DFT results

Task: estimate the HSE06 result for CaLiN [P4_2/mmc].
Answer: total magnetic moment per atom 0.00 Bohr magnetons per atom

Q: What does r²SCAN+rVV10 give for N6Sc8Zr [R-3]?
A: The K_0 is 136 GPa.

Task: estimate the r²SCAN result for AuRhTa6 [Pm-3].
Answer: volume per atom 17.3 Å³ per atom

Q: What does HSE06 give for Al4SiC4 [Pnma]?
A: The minimum vertical separation between the two lowest conduction bands near the CBM (HSE06, up to 5 eV) is 0.00 eV.

Q: What does r²SCAN give for a Ba2HfS4(001) slab [I4/mmm]?
A: The specific surface energy is 0.39 J m-2.

Task: estimate the r²SCAN result for tetragonal LaO4V.
Answer: formation energy of a surface O vacancy 4.96 eV

Q: What does r²SCAN+rVV10 give for LaCuCdAs2 [P3m1]?
A: The total magnetic moment per atom is 0.00 Bohr magnetons per atom.

Task: estimate the r²SCAN result for In2TeO6 [P321].
Answer: K_0 165 GPa

Task: estimate the r²SCAN+rVV10 result for BaLa2Se4 [I-42d].
Answer: total magnetic moment per atom 0.00 Bohr magnetons per atom

Task: estimate the r²SCAN result for the (10-10) surface of La3Ga4 [R-3].
Answer: work function 3.42 eV

Task: estimate the HSE06 result for LaO9V3 [C222_1].
Answer: calculated min. direct gap 4.27 eV

Task: estimate the r²SCAN result for GaInO6Zn3 [R3m].
Answer: K_0 167 GPa